α-alumina, Li dopant on an Al site, charge -2, C3 symmetry / r2SCAN / ⟨d(Li–O)⟩ over 3 O neighbors of the defect Li: 1.910 Å / net spin magnetic moment: 0 μ_B